{"formula": "ZrO2:Mn (Pca2₁, 9.38% cation-site substitution, 4.69% of O sites vacant for charge balance)", "case": "σ = 0, Zr29Mn3O61 SQS (one configuration), homogeneous P reversal through P4_2/nmc", "xc": "LDA", "remark": "the same calculation in r2SCAN+rVV10 missed its lab check; a more distorted form of the stress-free polar phase is lower; probably an upper bound; an electronic state is unsure; the tetragonal structure is no minimum here, so the path may pass by others; real films switch at far lower fields", "forward-switching intrinsic Ec, from the steepest gradient of the energy–polarization path [MV/cm]": 7.0, "Ec,int from the path's maximum slope, backward direction [MV/cm]": 6.3}
{"formula": "ZrO2:Mg (Pca2₁, 3.12% cation-site substitution, 1.56% of O sites vacant for charge balance)", "case": "(111) thin film, in-plane biaxial strain +2%, one Zr31MgO63 quasirandom supercell, homogeneous ferroelectric switching along the polar/spacer layer-exchange path", "xc": "r²SCAN", "remark": "the same calculation in r2SCAN+rVV10 missed its lab check; real films switch at far lower fields", "forward-switching intrinsic Ec, from the steepest gradient of the energy–polarization path [MV/cm]": 6.7, "Ec,int from the path's maximum slope, backward direction [MV/cm]": 4.9}
{"formula": "polar orthorhombic (Pca21) HfO2 with Al on 6.25% of the cation sites and compensating vacancies on 1.56% of the O sites", "case": "(111) film at +1% biaxial strain, one quasi-random Hf30Al2O63 cell, uniform polarization reversal with the polar and spacer layers swapping roles", "xc": "r2SCAN+rVV10", "remark": "this method missed its lab check; real films switch at far lower fields", "forward-switching intrinsic Ec, from the steepest gradient of the energy–polarization path [MV/cm]": 13.0, "Ec,int from the path's maximum slope, backward direction [MV/cm]": 8.7}
{"formula": "Mg-doped wurtzite ZnO with Mg on 33.3% of cation sites", "case": "(0001)-oriented film at +2% epitaxial strain, biaxial, one Zn32Mg16O48 special quasirandom structure, uniform switching through the hexagonal layered (h-BN-type) phase", "xc": "r2SCAN+rVV10", "remark": "this method missed its lab check; real films switch at far lower fields", "forward-switching intrinsic Ec, from the steepest gradient of the energy–polarization path [MV/cm]": 13.7, "Ec,int from the path's maximum slope, backward direction [MV/cm]": 13.7}
{"formula": "HfO2, polar orthorhombic Pca21 structure, O sublattice 3.12% vacant with no charge compensation", "case": "free of stress, Hf32O62 per cell, coherent 180° polarization switching through the tetragonal (t) phase", "xc": "PBEsol", "remark": "the same calculation in r2SCAN+rVV10 missed its lab check; real films switch at far lower fields", "forward-switching intrinsic Ec, from the steepest gradient of the energy–polarization path [MV/cm]": 17.9, "Ec,int from the path's maximum slope, backward direction [MV/cm]": 17.9}
{"formula": "ZrO2:Ba (Pca2₁, 3.12% cation-site substitution, 1.56% of O sites vacant for charge balance)", "case": "(111) layer under equibiaxial strain of -2%, one Zr31BaO63 special quasi-random cell, domain-wall-free switching through Pbcm with oxygen displaced across the cation layers", "xc": "PBEsol", "remark": "the same calculation in r2SCAN+rVV10 missed its lab check; real films switch at far lower fields", "forward-switching intrinsic Ec, from the steepest gradient of the energy–polarization path [MV/cm]": 14.2, "Ec,int from the path's maximum slope, backward direction [MV/cm]": 16.7}
{"formula": "Hf0.5Zr0.5O2:Ca (Pca2₁, 3.12% cation-site substitution, 1.56% of O sites vacant for charge balance)", "case": "(001) layer under equibiaxial strain of -3%, one Zr16Hf15CaO63 special quasi-random cell, domain-wall-free switching through Pbcm with oxygen displaced across the cation layers", "xc": "PBEsol", "remark": "the same calculation in r2SCAN+rVV10 missed its lab check; real films switch at far lower fields", "forward-switching intrinsic Ec, from the steepest gradient of the energy–polarization path [MV/cm]": 18.1, "Ec,int from the path's maximum slope, backward direction [MV/cm]": 19.9}
{"formula": "polar orthorhombic (Pca21) ZrO2 with Ce on 6.25% of the cation sites", "case": "(111) film at -1% biaxial strain, one quasi-random Zr30Ce2O64 cell, uniform polarization reversal with oxygen crossing the cation planes, through Pbcm", "xc": "LDA", "remark": "the same calculation in r2SCAN+rVV10 missed its lab check; real films switch at far lower fields", "forward-switching intrinsic Ec, from the steepest gradient of the energy–polarization path [MV/cm]": 15.1, "Ec,int from the path's maximum slope, backward direction [MV/cm]": 14.8}
{"formula": "ZrO2, polar orthorhombic Pca21 structure, O sublattice 4.69% vacant with no charge compensation", "case": "free of stress, Zr32O61 per cell, coherent 180° polarization switching through the tetragonal (t) phase", "xc": "LDA", "remark": "the same calculation in r2SCAN+rVV10 missed its lab check; real films switch at far lower fields", "forward-switching intrinsic Ec, from the steepest gradient of the energy–polarization path [MV/cm]": 11.8, "Ec,int from the path's maximum slope, backward direction [MV/cm]": 11.9}
{"formula": "Hf0.5Zr0.5O2:Ca (Pca2₁, 3.12% cation-site substitution, 1.56% of O sites vacant for charge balance)", "case": "mechanically free, single SQS configuration Zr16Hf15CaO63, uniform polarization flip, spacer layers turn polar and polar layers turn into spacers", "xc": "r²SCAN", "remark": "the same calculation in r2SCAN+rVV10 missed its lab check; another path to the same state is lower; real films switch at far lower fields", "forward-switching intrinsic Ec, from the steepest gradient of the energy–polarization path [MV/cm]": 14.2, "Ec,int from the path's maximum slope, backward direction [MV/cm]": 10.1}
{"formula": "In- and Ta-codoped o-Hf0.5Zr0.5O2 (Pca2₁), In at 6.25% and Ta at 6.25% of the cation sublattice", "case": "mechanically free, single SQS configuration Hf14Zr14In2Ta2O64, uniform polarization flip, spacer layers turn polar and polar layers turn into spacers", "xc": "PBEsol", "remark": "the same calculation in r2SCAN+rVV10 missed its lab check; another path to the same state is lower; real films switch at far lower fields", "forward-switching intrinsic Ec, from the steepest gradient of the energy–polarization path [MV/cm]": 13.9, "Ec,int from the path's maximum slope, backward direction [MV/cm]": 14.3}
{"formula": "wurtzite Al0.67Sc0.33N with Y on 8.33% of the cation sites", "case": "(0001) film at +1% biaxial strain, one quasi-random Al28Sc16Y4N48 cell, uniform polarization reversal through the layered hexagonal structure", "xc": "LDA", "remark": "the same calculation in r2SCAN+rVV10 missed its lab check; real films switch at far lower fields", "forward-switching intrinsic Ec, from the steepest gradient of the energy–polarization path [MV/cm]": 14.1, "Ec,int from the path's maximum slope, backward direction [MV/cm]": 14.0}
{"formula": "Ti-substituted Pca2₁ Hf0.5Zr0.5O2, 6.25% of cation sites", "case": "(001) thin film, in-plane biaxial strain -1%, one Hf15Zr15Ti2O64 quasirandom supercell, homogeneous ferroelectric switching along the polar/spacer layer-exchange path", "xc": "PBEsol", "remark": "the same calculation in r2SCAN+rVV10 missed its lab check; real films switch at far lower fields", "forward-switching intrinsic Ec, from the steepest gradient of the energy–polarization path [MV/cm]": 14.8, "Ec,int from the path's maximum slope, backward direction [MV/cm]": 14.7}
{"formula": "polar orthorhombic (Pca21) Hf0.5Zr0.5O2 with Ce on 6.25% of the cation sites", "case": "(111) film at +2% biaxial strain, one quasi-random Hf15Zr15Ce2O64 cell, uniform polarization reversal through the tetragonal structure", "xc": "PBEsol", "remark": "the same calculation in r2SCAN+rVV10 missed its lab check; the tetragonal structure is distorted; real films switch at far lower fields", "forward-switching intrinsic Ec, from the steepest gradient of the energy–polarization path [MV/cm]": 9.4, "Ec,int from the path's maximum slope, backward direction [MV/cm]": 8.8}
{"formula": "Ge-substituted Pca2₁ ZrO2, 6.25% of cation sites", "case": "(111) thin film, in-plane biaxial strain +1%, one Zr30Ge2O64 quasirandom supercell, homogeneous ferroelectric switching along the polar/spacer layer-exchange path", "xc": "PBEsol", "remark": "the same calculation in r2SCAN+rVV10 missed its lab check; real films switch at far lower fields", "forward-switching intrinsic Ec, from the steepest gradient of the energy–polarization path [MV/cm]": 6.1, "Ec,int from the path's maximum slope, backward direction [MV/cm]": 6.1}
{"formula": "wurtzite-structure AlN containing 8.33 at.% magnesium and 8.33 at.% titanium relative to total cations", "case": "zero stress, one Al40Mg4Ti4N48 SQS supercell, coherent switching path through the planar layered-hexagonal structure", "xc": "r2SCAN+rVV10", "remark": "this method missed its lab check; real films switch at far lower fields", "forward-switching intrinsic Ec, from the steepest gradient of the energy–polarization path [MV/cm]": 21.8, "Ec,int from the path's maximum slope, backward direction [MV/cm]": 20.6}
{"formula": "polar orthorhombic (Pca21) ZrO2 with Ga on 12.5% of the cation sites and F on 6.25% of the anion sites", "case": "stress-free, one quasi-random Zr28Ga4O60F4 cell, uniform polarization reversal through the tetragonal structure", "xc": "LDA", "remark": "the same calculation in r2SCAN+rVV10 missed its lab check; real films switch at far lower fields", "forward-switching intrinsic Ec, from the steepest gradient of the energy–polarization path [MV/cm]": 9.5, "Ec,int from the path's maximum slope, backward direction [MV/cm]": 5.6}
{"formula": "Zr-substituted Pca2₁ HfO2, 75% of cation sites", "case": "σ = 0, Zr24Hf8O64 SQS (one configuration), homogeneous P reversal through P4_2/nmc", "xc": "r²SCAN", "remark": "the same calculation in r2SCAN+rVV10 missed its lab check; real films switch at far lower fields", "forward-switching intrinsic Ec, from the steepest gradient of the energy–polarization path [MV/cm]": 12.4, "Ec,int from the path's maximum slope, backward direction [MV/cm]": 12.3}
{"formula": "La-doped wurtzite Al0.75Sc0.25N with La on 16.7% of cation sites", "case": "zero stress, one Al28Sc12La8N48 SQS supercell, coherent switching path through the planar layered-hexagonal structure", "xc": "r2SCAN+rVV10", "remark": "this method missed its lab check; real films switch at far lower fields", "forward-switching intrinsic Ec, from the steepest gradient of the energy–polarization path [MV/cm]": 19.3, "Ec,int from the path's maximum slope, backward direction [MV/cm]": 27.6}
{"formula": "ZrO2:Ca (Pca2₁, 3.12% cation-site substitution, 1.56% of O sites vacant for charge balance)", "case": "(111) film with εxx = εyy = +2% in the film plane, one Zr31CaO63 SQS supercell, all polar units switched together via the tetragonal phase", "xc": "LDA", "remark": "the same calculation in r2SCAN+rVV10 missed its lab check; real films switch at far lower fields", "forward-switching intrinsic Ec, from the steepest gradient of the energy–polarization path [MV/cm]": 5.5, "Ec,int from the path's maximum slope, backward direction [MV/cm]": 4.9}
{"formula": "Pca21-phase HfO2 in which Ce fills adjacent cation planes normal to a in turn, on 12.5% of the cation sites", "case": "crossing pathway (O through the cation planes, via Pbcm), uniform ferroelectric switching in a Hf28Ce4O64 supercell at zero stress", "xc": "r²SCAN", "remark": "the same calculation in r2SCAN+rVV10 missed its lab check; real films switch at far lower fields", "forward-switching intrinsic Ec, from the steepest gradient of the energy–polarization path [MV/cm]": 16.5, "Ec,int from the path's maximum slope, backward direction [MV/cm]": 16.5}
{"formula": "polar orthorhombic (Pca21) HfO2 with Nb on 3.12% of the cation sites and N on 1.56% of the anion sites", "case": "stress-free, one quasi-random Hf31NbO63N cell, uniform polarization reversal through the tetragonal structure", "xc": "LDA", "remark": "the same calculation in r2SCAN+rVV10 missed its lab check; real films switch at far lower fields", "forward-switching intrinsic Ec, from the steepest gradient of the energy–polarization path [MV/cm]": 18.4, "Ec,int from the path's maximum slope, backward direction [MV/cm]": 18.9}
{"formula": "wurtzite-structure GaN containing 25 at.% calcium and 25 at.% zirconium relative to total cations", "case": "zero stress, one Ga24Ca12Zr12N48 SQS supercell, coherent switching path through the planar layered-hexagonal structure", "xc": "LDA", "remark": "the same calculation in r2SCAN+rVV10 missed its lab check; real films switch at far lower fields", "forward-switching intrinsic Ec, from the steepest gradient of the energy–polarization path [MV/cm]": 9.6, "Ec,int from the path's maximum slope, backward direction [MV/cm]": 11.7}
{"formula": "La–Y co-doped polar o-phase HfO2 (Pca2_1) with La on 6.25% and Y on 6.25% of cation sites, compensated by vacancies on 3.12% of O sites", "case": "σ = 0, Hf28La2Y2O62 SQS (one configuration), homogeneous P reversal through P4_2/nmc", "xc": "r2SCAN+rVV10", "remark": "this method missed its lab check; includes an atom's hop to another site; the tetragonal structure is distorted; real films switch at far lower fields", "forward-switching intrinsic Ec, from the steepest gradient of the energy–polarization path [MV/cm]": 9.8, "Ec,int from the path's maximum slope, backward direction [MV/cm]": 12.9}
{"formula": "wurtzite AlN with Y on 8.33% of the cation sites, with the dopants filling whole columns along c", "case": "stress-free, Al44Y4N48 cell, uniform polarization reversal through the layered hexagonal structure", "xc": "PBEsol", "remark": "the same calculation in r2SCAN+rVV10 missed its lab check; real films switch at far lower fields", "forward-switching intrinsic Ec, from the steepest gradient of the energy–polarization path [MV/cm]": 29.0, "Ec,int from the path's maximum slope, backward direction [MV/cm]": 29.0}
{"formula": "Ti-substituted Pca2₁ HfO2, 18.8% of cation sites", "case": "no applied stress, one quasirandom Hf26Ti6O64 supercell, single-domain homogeneous reversal, Pbcm-mediated, O crossing from one side of the cation planes to the other", "xc": "r²SCAN", "remark": "the same calculation in r2SCAN+rVV10 missed its lab check; real films switch at far lower fields", "forward-switching intrinsic Ec, from the steepest gradient of the energy–polarization path [MV/cm]": 14.9, "Ec,int from the path's maximum slope, backward direction [MV/cm]": 15.2}
{"formula": "HfO2:Ba (Pca2₁, 6.25% cation-site substitution, 3.12% of O sites vacant for charge balance)", "case": "no applied stress, one quasirandom Hf30Ba2O62 supercell, single-domain homogeneous reversal, Pbcm-mediated, O crossing from one side of the cation planes to the other", "xc": "LDA", "remark": "the same calculation in r2SCAN+rVV10 missed its lab check; real films switch at far lower fields", "forward-switching intrinsic Ec, from the steepest gradient of the energy–polarization path [MV/cm]": 18.5, "Ec,int from the path's maximum slope, backward direction [MV/cm]": 18.6}
{"formula": "Sc-doped wurtzite AlN with Sc on 50% of cation sites", "case": "(0001)-oriented film at +1% epitaxial strain, biaxial, one Al24Sc24N48 special quasirandom structure, uniform switching through the hexagonal layered (h-BN-type) phase", "xc": "r²SCAN", "remark": "the same calculation in r2SCAN+rVV10 missed its lab check; real films switch at far lower fields", "forward-switching intrinsic Ec, from the steepest gradient of the energy–polarization path [MV/cm]": 8.6, "Ec,int from the path's maximum slope, backward direction [MV/cm]": 8.2}
{"formula": "HfO2:Ca (Pca2₁, 3.12% cation-site substitution, 1.56% of O sites vacant for charge balance)", "case": "(111) thin film, in-plane biaxial strain +3%, one Hf31CaO63 quasirandom supercell, homogeneous ferroelectric switching along the polar/spacer layer-exchange path", "xc": "r2SCAN+rVV10", "remark": "this method missed its lab check; another path to the same state is lower; real films switch at far lower fields", "forward-switching intrinsic Ec, from the steepest gradient of the energy–polarization path [MV/cm]": 11.4, "Ec,int from the path's maximum slope, backward direction [MV/cm]": 10.6}
{"formula": "Hf0.5Zr0.5O2:Bi (Pca2₁, 12.5% cation-site substitution, 3.12% of O sites vacant for charge balance)", "case": "σ = 0, Hf14Zr14Bi4O62 SQS (one configuration), homogeneous P reversal through P4_2/nmc", "xc": "r2SCAN+rVV10", "remark": "this method missed its lab check; real films switch at far lower fields", "forward-switching intrinsic Ec, from the steepest gradient of the energy–polarization path [MV/cm]": 10.5, "Ec,int from the path's maximum slope, backward direction [MV/cm]": 8.5}
{"formula": "polar orthorhombic (Pca21) HfO2 with Al on 12.5% of the cation sites and compensating vacancies on 3.12% of the O sites, with the dopants filling adjacent cation planes in turn, normal to the polar phase's c axis", "case": "stress-free, Hf28Al4O62 cell, uniform polarization reversal with the polar and spacer layers swapping roles", "xc": "PBEsol", "remark": "the same calculation in r2SCAN+rVV10 missed its lab check; real films switch at far lower fields", "forward-switching intrinsic Ec, from the steepest gradient of the energy–polarization path [MV/cm]": 9.4, "Ec,int from the path's maximum slope, backward direction [MV/cm]": 5.2}
{"formula": "wurtzite-structure AlN containing 4.17 at.% lithium and 8.33 at.% titanium relative to total cations", "case": "zero stress, one Al42Ti4Li2N48 SQS supercell, coherent switching path through the planar layered-hexagonal structure", "xc": "LDA", "remark": "the same calculation in r2SCAN+rVV10 missed its lab check; real films switch at far lower fields", "forward-switching intrinsic Ec, from the steepest gradient of the energy–polarization path [MV/cm]": 18.9, "Ec,int from the path's maximum slope, backward direction [MV/cm]": 18.6}